Calculated properties

We ran HSE06 hybrid DFT on Cr on Si's site in diamond cubic Si (Fd-3m) (charge -1, spin 3/2, about C3v symmetry, nucleus: Si with 4 Si at 2.36 Å, 5.95 Å from the atom with the most spin, mean of 6 alike) and found that its ∫(ρ↑ − ρ↓) dV over the atom's Voronoi cell is -0.015 electrons, its site-projected net spin of s character (PAW sphere) is -0.001 electrons, its local p-channel spin population (PAW-sphere projection) is -0.006 electrons and its integrated d spin density inside the atomic PAW sphere is -0.001 electrons.